Compound, Symmetry, Case, Method, Specific surface energy [J/m²]
Y2BiSb, R-3m, "(10-11) surface, ending in half a plane of Bi over Y", r2SCAN+rVV10, 1.21
SrTiPt₂Al (001) surface, "I4̄m2, no. 119", "terminated by a half layer of Sr, with Pt beneath", r²SCAN, 1.17
Ca₃As₂ (0001) surface, "P3̄m1, no. 164", "Ca-terminated, with As beneath", r2SCAN+rVV10, 0.62
ZnB₃O₄(OH)₃ (100) surface, "P2₁/c, no. 14", "O-terminated, with BH beneath", r²SCAN, 0.38
Ba₂RhO₄ (001) surface, "I4/mmm, no. 139", "O-terminated, with Ba beneath", r²SCAN, 0.46
ZnMnSnF₆ (101̄0) surface, "P3̄1c, no. 163", "terminated by Zn (out of ZnMn), with a half layer of F, a half layer of F, Mn (out of ZnMn) and Sn₂F₄ beneath", r2SCAN+U, 0.30
Ta₃Sn (211) surface, "Pm3̄n, no. 223", "Ta-terminated, with TaSn beneath", r²SCAN, 2.04
ScCoGe (101) surface, "Pnma, no. 62", "ScGe-terminated, with Sc beneath", r²SCAN, 1.43
Ag2VO(P2O7), P21/c, "(010) surface, ending in O over Ag", r2SCAN+U, 0.31
Ba₃O (001) surface, "Cmme, no. 67", "Ba-terminated, with 2 Ba beneath", r2SCAN+rVV10, 0.27
Fe₆Si (101̄1) surface, "R3̄m, no. 166", "terminated by a half layer of Si, with Fe beneath", r²SCAN, 2.62
ScCu₄In (110) surface, "F4̄3m, no. 216", "terminated by a half layer of Cu, with ScCu₂In beneath", r²SCAN, 1.68